Simulation summary

- N on O's site in amorphous In-Zn oxide (In:Zn = 1:3), charge 0, with N bonded to Zn at 1.96 Å, In at 2.09 Å, In at 2.14 Å: DFT (r2SCAN) (remark: a learned potential made the glass) Bader charge on that N atom -1.09 e
- N_O defect in amorphous InGaZnO4 with a low mass density of 4.75 g cm⁻³, defect charge 0, two Ga–N bonds of 1.89 and 1.91 Å and one In–N bond of 2.20 Å: DFT (r2SCAN) (remark: a learned potential made the glass) Bader charge on that N atom -1.18 e